Simulation summary

Calculations on FeO in Amm2 with r2SCAN+U yield a density of 3.39 g/cm³ and an energy above competing phases of 190 meV/atom. When FeO (Fm-3m) is measured, the density is 6 g/cm³ (300 K).
Calculations on CrCs₂O₄Rb in P2₁ with r2SCAN+U (remark: the magnetic order is undecided) yield a net moment of 0.12 μB/atom.
With r2SCAN meta-GGA, we obtain for Mn4Ni3As4 in P-43m a volume of 15.3 Å³/atom.
With the free ion's multiplets, we obtain for Al₂F₂O₅Yb₃ in I4/mmm a free f ion's effective moment at 300 K of 0.00 μB.
Calculations on BCo₃O₅ in P2/m with r2SCAN+U yield an energy of formation of -1.66 eV/atom.
Calculations on BiRhTe in P2₁3 with r2SCAN+D4 yield a net moment of 0.00 μB/atom.
Calculations on HgPtSc₂Sn₂ in R3m with HSE06 hybrid DFT yield a calculated band gap of 0.53 eV.
With GGA-PBE, we obtain for AlLi₇ in Pm-3 a density of 0.86 g/cm³, a cohesive energy of 1.86 eV/atom and a states at Fermi level of 0.36 per eV per atom.
With r2SCAN meta-GGA, we obtain for Sc4Be3Ge4 in Pmm2 a density of 4.55 g/cm³, an energy above competing phases of 65 meV/atom, a cohesive energy of 4.55 eV/atom and a states at Fermi level of 0.47 per eV per atom.
With r2SCAN meta-GGA, we obtain for NNaSr in P-62m a bulk modulus of 59 GPa.
Calculations on BGdGeRe₄ in Cmmm with r2SCAN meta-GGA yield a shear modulus of 106 GPa and a Young's modulus of 277 GPa.
With r2SCAN meta-GGA, we obtain for SbSI in F-43m a density of 4.32 g/cm³, an energy above competing phases of 37 meV/atom and a cohesive energy of 2.58 eV/atom. When SbSI (phase not stated) is measured, the density is 5250 kg/m³ (273 K).
Calculations on ZrAsTe in Immm with r2SCAN+rVV10 yield a volume of 23.7 Å³/atom.
With DFT-LDA, we obtain for KNi₂P₂ in I4/mmm (compare: structure) a volume in LDA of 17.03 Å³ per atom and a formation energy in LDA of -0.562 eV per atom.
With r2SCAN meta-GGA, we obtain for BaSb2O4 in C2/c a volume of 17.7 Å³/atom.
Calculations on EuPd2AuSb in P4/nmm with r2SCAN meta-GGA yield a shear modulus of 32 GPa and a Young's modulus of 85 GPa.
With r2SCAN+U, we obtain for NiF3 in P6/mmm a density of 3.52 g/cm³ and a states at Fermi level of 0.19 per eV per atom.
With r2SCAN+rVV10, we obtain for CoCsCuS₂ in I-4m2 a net moment of 0.00 μB/atom.
Calculations on Fe5Co3P4 in Pm with r2SCAN meta-GGA yield an energy of formation of -0.40 eV/atom.
With r2SCAN meta-GGA, we obtain for anti-PbO-type CoSe a largest atomic moment of 1.66 μB, a magnetisation of 0.00 T, a size of the spin polarisation at Fermi level of 0.0 % and a lead of parallel spins over the best other order of -73 meV per magnetic atom.
Calculations on Rb₂Se₄SmTi in R-3m with HSE06 hybrid DFT (remark: 4f levels left out) yield a calculated band gap of 2.18 eV.
With r2SCAN meta-GGA, we obtain for YScO3 in C2/m an energy of formation of -3.73 eV/atom.
Calculations on Cs2TlTaS4 in P21212 with HSE06 hybrid DFT yield a calculated band gap of 3.37 eV.
Calculations on CsLiAu2 in I-4m2 with GGA-PBE yield an energy of formation of -0.21 eV/atom.